{"compound": "Σ3 (111) symmetric tilt grain boundary about the [1-10] axis in CsCl-type NiAl, with Si substituting for Ni", "system": "boundary loaded with 3.52 solute atoms per nm²", "method": "LAK + Landauer transport", "remark": "the same calculation in r2SCAN missed its lab check on pure metals' clean boundaries; may not be converged", "excess specific resistance relative to the clean boundary [fΩ m²]": 0.388, "specific resistance [fΩ m²]": 1.11, "mean electron reflectivity [%]": 54.4, "Landauer conductance per unit area [×10¹⁵ S/m²]": 0.4920}
{"compound": "thermal ALD of WSi2 on Si-terminated tetragonal WSi2(112) from WCl5, then SiH4, then H2", "system": "doses: 10 Pa for 2 s then 100 Pa for 10 s then 100 Pa for 10 s, with 5 s purges", "method": "a mean-field microkinetic model on rev-vdW-DF2 (worse than guessing on published processes)", "remark": "this model missed its lab check; some by-products' volatility is assumed; whether it grows is reversed if a metal atom can join or leave the film with one halogen; saturation is unsure, as dense layers rebuild the surface; by-products leave only because the model's crowding weakens their binding; self-limited growth; the amount may depend on the film's assumed reach", "net Si gain per ALD cycle at a substrate temperature of 400 °C [atoms/nm²]": 16, "net W gain per ALD cycle at a substrate temperature of 400 °C [atoms/nm²]": 7.7}
{"compound": "cubic diindium trioxide", "system": "Ge_{In}–N_{O} pair, charge +1, spin 1/2, on the In site with 6 O at a mean 2.18 Å, about C1 symmetry, nucleus: In with 5 O at 2.13 to 2.32 Å and 1 N at 2.25 Å, 2.25 Å from the atom with the most spin", "method": "DD-PBE0 on HSE06 geometries", "remark": "this charge is never the stable one", "¹¹⁵In nuclear quadrupole coupling constant [MHz]": 101, "∫(ρ↑ − ρ↓) dV over the atom's Voronoi cell [electrons]": -0.005}
{"compound": "the gas-phase dissociative electron attachment e⁻ + SeI2 → SeI⁻ + I", "method": "B2GP-PLYP-D3(BJ)//ωB97X-D3(BJ)", "remark": "not checked against measurements", "thermochemical onset at 0 K [eV]": -0.89}
{"compound": "quartz (silicon(IV) oxide)", "space_group": "P3_221", "system": "Pt_{i} defect, spin magnetic moments of 0 and 1 μB in charge states 0 and -1, respectively", "method": "HISS", "remark": "one charge is never the lowest (negative U); from an extrapolated curve; such values missed their lab check", "ΔE_rel at q = -1, initial geometry q = 0 [eV]": 2.37}
{"compound": "columbium (Nb)", "space_group": "Im-3m", "system": "Pd_Nb at the (112) CTB, after in-plane rigid-body translation from the ideal configuration", "method": "r²SCAN", "remark": "not checked against measurements", "E_seg at the site nearest the fault plane, negative for binding [eV]": 0.001}
{"compound": "Ca and Hf co-doped wurtzite AlN (8.33% and 8.33% of cation sites, respectively)", "system": "(0001)-oriented film at +1% biaxial strain, single Al40Ca4Hf4N48 special quasirandom structure", "method": "LDA", "remark": "the same calculation in r2SCAN+rVV10 missed its lab check", "electromechanical coupling factor kt² [%]": 15.4}
{"compound": "beta-trisilicon tetranitride", "system": "C_{i} defect, defect charge +3, Cs point symmetry", "method": "PBEsol at r2SCAN's lattice", "interatomic distance d_C–N from the defect C, averaged over 3 adjacent N atoms [Å]": 1.431}
{"compound": "a shorted capacitor of tetragonal (P4mm) BaTiO3 (001) between Au(001) electrodes", "system": "17 cation planes thick, ending in BaO, fcc Au strained to fit the film, abrupt single-domain model", "method": "TASK on r2SCAN+rVV10 geometries", "remark": "the same calculation in r2SCAN+rVV10 missed its lab check; includes any change in the interface's bonding", "n-type SBH difference between polarization states (away from minus toward the electrode) [eV]": 0.54}
{"compound": "ion-pair process e⁻ + InH2(NH3) → [InH2]⁻ + [NH3]⁺ + e⁻ (gas phase)", "method": "CCSD(T)//ωB97X-D3(BJ)", "remark": "not checked against measurements", "thermochemical onset at 0 K [eV]": 9.31}
{"compound": "dissociative electron attachment to gas-phase Pt(CO)2(OH2) producing Pt(CO)2⁻ and H2O", "method": "r2SCAN-D4//ωB97X-D3(BJ)", "remark": "not checked against measurements", "thermochemical onset at 0 K [eV]": -0.95}
{"compound": "the reaction Ta(CO)4* → Ta(CO)3* + CO* on N-terminated ε-TaN(10-11)", "method": "optB88-vdW//rev-vdW-DF2", "remark": "the same calculation in rev-vdW-DF2 missed its lab check", "activation energy from the adsorbed reactant [eV]": 0.37}
{"compound": "surface-bound TiCl4 on (210)-oriented TiSi (silicon termination, axial lengths b < c < a)", "method": "detailed balance with unit sticking on RPBE//rev-vdW-DF2", "remark": "the same calculation in rev-vdW-DF2 missed its lab check on binding energies", "log10 of the desorption rate constant in s⁻¹ at 200 °C": 9.8, "log10 of the desorption rate constant in s⁻¹ at 300 °C": 11.0, "log10 of the desorption rate constant in s⁻¹ at 400 °C": 11.9}
{"compound": "copper dialuminide (CuAl2)", "space_group": "I4/mcm", "system": "migration of the N interstitial, highest saddle point along the three-dimensional migration path, N adjacent to 2 Al and 2 Cu", "method": "r²SCAN", "vibrational quantum of N for the lower of two modes orthogonal to the reaction coordinate (rigid host) [meV]": 36, "upper local-mode energy ħω_⊥ of nitrogen transverse to the path (frozen host) [meV]": 105}
{"compound": "solid Y(C11H20NO2)3 (C11H20NO2 has SMILES COCCN=C(C)C=C([O-])C(C)(C)C)", "system": "molecular crystal, P-1 symmetry, primitive-cell Z = 2, hypothetical structure with the Er analogue as template", "method": "rev-vdW-DF2", "remark": "this method missed its lab check on differences between like compounds; this functional's sublimation energies depend on the pseudopotentials", "ΔE_sub (static, no vibrations) [kJ mol⁻¹]": 185.4, "estimated sublimation enthalpy ΔH_sub at 298 K (static ΔE_sub − 2RT) [kJ mol⁻¹]": 180.4, "negative of the intermolecular lattice energy [kJ mol⁻¹]": 205.2, "negative of the monomer deformation energy in the crystal (−E_def) [kJ mol⁻¹]": -19.8}
{"compound": "CuAl", "space_group": "C2/m", "system": "F_{i} defect, unit cell angle β = 125°", "method": "RPBE", "remark": "not checked against measurements", "ΔE_f relative to the most stable F site (Cu-rich limit set by E_f = 0 for a native defect) [eV]": 0.19, "ΔE_f relative to the most stable F site (Al-rich limit set by E_f = 0 for a native defect) [eV]": 0.59, "relative formation energy of F (most stable site = 0) at chemical potentials midway between the two limits [eV]": 0.39}